Crystal & Space group & Case & Theory & Remark & Result \\
\hline
Cl-covered Si(001)-2×1, strained by −1.5% in its plane & - & reaction SiH4(g) + Cl* → H* + SiH3Cl(g) (exchange with a surface group; the two bonds swap partners) at a surface Si atom, 2.29 nm² cell & HSE06-D3(BJ)//r²SCAN+rVV10 & not checked against measurements; includes a rearrangement after desorption & ΔE‡_overall, largest rise from any state to a subsequent one, desorption step included 1.58 eV \\
SiH4 adsorbed on Si-terminated tetragonal MoSi2(112) precovered with 19.4 Mo per nm² & - & 1.24 nm² cell & rev-vdW-DF2 & the surface itself rearranges; it may split as it lands & net Bader charge of the adsorbate -0.78 e; Δφ on adsorption 0.36 eV; top harmonic vibrational frequency of the adsorbed species 2126 1/cm \\
single Nb adatom on a monolayer of Nb adopting the in-plane lattice of W(110) & - & - & RPBE & the same calculation in r2SCAN+rVV10 missed its lab check on metal adatoms; the added element's arrangement is assumed & ΔE$_{ads}$ from the free atom (negative = exothermic) -4.780 eV \\
aqueous-phase complex formation equilibrium [Cr(H$_2$O)$_6$]³⁺ + C$_3$H$_3$N$_2$⁻ ⇄ [Cr(C$_3$H$_4$N$_2$)(OH)(H$_2$O)$_4$]²⁺ + H$_2$O & - & ligand, in any protonation state: imidazole & ωB97M-V/C-PCM//B3LYP-D4 with no outer waters & the same calculation in ωB97M-V/SMD missed its lab check & log stability constant (log₁₀ K) at 25 °C 37.6 \\
subsurface interstitial H under the Si-terminated MnP-type RhSi(011) surface & - & axes b < a < c, 1.3 H atoms/nm², most stable site 2.15 to 4.3 Å deep & rev-vdW-DF2 & - & vertical position of H above the clean surface's outermost atoms -4.28 Å; shortest H–Rh distance 1.81 Å; shortest H–Si distance 2.24 Å; Bader charge of the hydrogen atom -0.09 e \\
L12 Al3Sc(111) / 11 atomic planes of N-terminated rock-salt TiN(111) / L12 Al3Sc(111) junction & - & listed from the bottom up, matched at 1:4:1 surface cells, strained by up to 2.3%, close-packed rows parallel, the two leads aligned & r²SCAN + Landauer transport & this method missed its lab check on sharp joins of pure metals; an idealized interface & RA product 4.79 fΩ m²; average electron reflection coefficient 72.1 %; Landauer conductance per unit area 0.1506 ×10¹⁵ S/m² \\
O vacancy holding one H in amorphous Ga-Zn oxide (Ga:Zn = 1:1) & - & charge 0, with H bonded to Ga at 1.62 Å, Zn at 1.93 Å, and 2.77 Å from the nearest O & r2SCAN & a learned potential made the glass & q$_{Bader}$(H) -0.43 e \\
vacuum-separated ZrO$_2$ ($\bar{1}$01) slab containing 8 cation layers and constructed from the monoclinic structure (space group P21/c) & - & with 1 HCl taken up on each face per 35 Å² cell & one-shot HSE06 on r²SCAN+rVV10 orbitals and geometries & not checked against measurements; sensitive to the arrangement of H & shift in bulk-based ionization potential from the bare-slab value (averaged over both surfaces) 1.47 eV \\
diamond-cubic Ge & - & O at a substitutional site, net spin 1 μB at charge -1 and 0 μB at charge -2 & HSE06 & it has rearranged away from the named sites; such values missed their lab check & ΔE$_{rel}$ at q = -1, initial geometry q = -2 0.14 eV; HR factor, q = -1, starting at the q = -2 geometry 11; effective harmonic phonon energy of the q = -1 potential energy curve in the -1/-2 configuration coordinate diagram 12 meV; ΔE$_{rel}$ at q = -2, initial geometry q = -1 0.13 eV; HR factor, q = -2, starting at the q = -1 geometry 11; effective harmonic phonon energy of the q = -2 potential energy curve in the -1/-2 configuration coordinate diagram 12 meV \\
gaseous AlMe(acac) & - & name: (acetylacetonato)(methyl)aluminium & ωB97M-V//ωB97X-D3(BJ) & not checked against measurements; a ground state's spin is unsure & EA (adiabatic) 0.75 eV; vertical electron detachment energy of the anion 1.08 eV \\
the Σ9 (552)/(-1-12)[1-10] asymmetric tilt grain boundary in fcc Al & - & - & PBEsol & the same calculation in r2SCAN missed its lab check & grain boundary formation energy 0.516 J m-2 \\
freestanding anatase (I41/amd) TiO$_2$ (100) slab with 8 cation layers & - & 2×1 cell, with 2 NH3 taken up on each face per 72 Å² cell & r²SCAN+rVV10 & not checked against measurements & distance between cation planes 1 and 2, counting inward from the surface (average of top and bottom faces) 1.752 Å; distance between cation planes 2 and 3, counting inward from the surface (average of top and bottom faces) 2.015 Å; distance between cation planes 3 and 4, counting inward from the surface (average of top and bottom faces) 1.807 Å; distance between cation planes 4 and 5, counting inward from the surface (average of top and bottom faces) 1.968 Å \\
amorphous mixed oxide of indium, gallium and zinc in the atomic proportions 1:3:2 & - & O atom (bonded to 1 In and 2 Zn; 3.97 Å from the defect) at interstitial H (charge +1; as a hydroxyl; nearest metals Zn at 2.4 Å, Zn at 2.5 Å, In at 2.6 Å, Ga at 2.6 Å and In at 2.7 Å) & HSE06 on r²SCAN geometries & such values missed their lab check; a learned potential made the glass & ¹⁷O C_Q 4.90 MHz \\
Lu-doped polar orthorhombic Hf$_{0.5}$Zr$_{0.5}$O$_2$ (Pca2₁) with Lu on 6.25% of cation sites and charge-compensating vacancies on 1.56% of O sites & - & (001) film at 0% biaxial strain, one quasi-random Hf15Zr15Lu2O63 cell & r²SCAN+rVV10 & - & V per cation 33.75 Å³; average polar anion displacement relative to the fluorite structure 0.273 Å; mean biaxial stress (tension positive) 0.0 GPa \\
CNH$_2$_ad → CNH_ad + H_ad on PtSi (011) (Si-terminated, axes b < a < c) & - & - & r²SCAN+rVV10//rev-vdW-DF2 & the same calculation in rev-vdW-DF2 missed its lab check; the surface itself rearranges & reaction barrier measured from the adsorbed reactant 1.01 eV \\
amorphous InGaZnO4 of low density (5.53 g/cm³) & - & O atom (bonded to 1 In and 2 Ga; 3.63 Å from the defect) at an O vacancy holding two H (charge 0; as two H on metals; the missing O was bonded to 2 In, 1 Ga and 1 Zn; nearest metals Ga at 1.7 Å, Zn at 2.1 Å, In at 2.5 Å, In at 2.8 Å and Ga at 2.9 Å) & LAK on r²SCAN geometries & such values missed their lab check; a learned potential made the glass & ¹⁷O C_Q 5.19 MHz \\
gas-phase reaction [Mg(SMe)2]2 → 2 Mg(SMe)2 & - & - & r²SCAN-D4//PBE0-D3(BJ) & not checked against measurements & enthalpy of dissociation at 298 K 218.4 kJ mol⁻¹ \\
Mo1 N1 & Pnma & Ni dissolved, rich limits set by the pure elements or spontaneous vacancies, ignoring other compounds & PBEsol on r²SCAN geometries & not checked against measurements; the perfect host can distort, which makes this less sure; this route is in doubt & activation energy for interstitial diffusion at equilibrium under Mo-rich conditions, referenced to the most stable site 5.08 eV; activation energy for interstitial diffusion at equilibrium under N-rich conditions, referenced to the most stable site 6.15 eV \\
wurtzite AlN & P6$_3$mc & Fe on the Al site, neutral, 5 unpaired electrons, averaged over directions & HSE06 (partly with r²SCAN force constants) + T-matrix and Boltzmann transport & the same calculation in r2SCAN missed its lab check; leaves out scattering by the defect's spin or reorientation & lattice thermal conductivity κ$_L$ (300 K, 1e17 defects/cm³) 340 W/m·K; lattice component of the thermal conductivity at 300 K with 1 × 10¹⁸ defects per cm³ 336 W/m·K; 300 K lattice thermal conductivity at a defect density of 1E19 cm-3 305 W/m·K; κ$_{ph}$ (T = 300 K, N$_{def}$ = 1 × 10²⁰ cm⁻³) 200 W/m·K; κ$_{lat}$(300 K) at a defect concentration of 1×10²¹ cm⁻³ 84.3 W/m·K \\
amorphous gallium zinc oxide (5:1 Ga:Zn) with one O replaced by N & - & at an O site originally bonded to Ga at 1.83 Å, Ga at 1.86 Å, Ga at 1.93 Å & HISS & a learned potential made the glass; not checked against measurements, and a related check on crystals missed; one site in one model; includes a lasting rearrangement of the glass & energy of reaction of ½N$_2$ with the oxygen vacancy of charge 0 to give a filled site of charge -1 (Fermi level at the bottom of the conduction band, negative if energetically favourable) -1.79 eV; energy of reaction of ½N$_2$ with the oxygen vacancy of charge +2 to give a filled site of charge -1 (Fermi level at the bottom of the conduction band, negative if energetically favourable) -4.67 eV \\
gaseous PdOBr⁺ & - & triplet, cation of: bromooxopalladium & ωB97X-D3(BJ) & a ground state's spin is unsure & energy of zero-point vibrations 0.061 eV \\
surface decomposition of Nb(CH$_3$)$_3$Cl$_2$* to Nb(CH$_3$)$_3$Cl* + Cl* on the Si termination of NbSi$_2$(10$\bar{1}$2) & - & - & r²SCAN+rVV10//rev-vdW-DF2 & the same calculation in rev-vdW-DF2 missed its lab check; the barrier may be too low, as DFT didn't follow the whole path & reaction barrier measured from the adsorbed reactant 0.27 eV; energy of the activated complex relative to the reactant in the gas phase -1.41 eV \\
gas-phase dissociative electron attachment e⁻ + Al(acac)3 → Al(acac)2 + acac⁻ & - & acac: acetylacetonato & ωB97M-V//ωB97X-D3(BJ) & not checked against measurements & thermochemical threshold at 0 K 1.87 eV \\
Ru & P6$_3$/mmc & migration of a substitutional Zr impurity atom into a neighboring V_Ru, 2.7 Å jump with fractional vector 1, 1, 0 & PBEsol + a wind-force scattering model & the same calculation in r2SCAN missed its lab check; its sign is often wrong in transition metals & wind effective charge–resistivity product K for current along the hop direction (negative if the atom is pushed with the electrons) 51 micro-ohm cm \\